DFT results

* ordered Mg0.5Zn0.5O [Pm, no. 6], substitutional H on the O site (H_{O}) (site 2 of 6), 1/16 substitution: LDA (remark: doubtful: it includes the strain energy of another functional's geometry) energy of substitution 5.78 eV